First-principles data

formula & symmetry & case & method & remark & substitution energy [eV] \\
\hline
MoB & C2/c & Zr substituting for Mo, 1 in 14 & AM05 & doubtful: it includes the strain energy of another functional's geometry & -0.50 \\
Ti₃TaRu₂ & P4/mmm, #123 & niobium dopant on a tantalum site (NbTa), sublattice concentration 1/4 & r²SCAN+SOC & - & 0.02 \\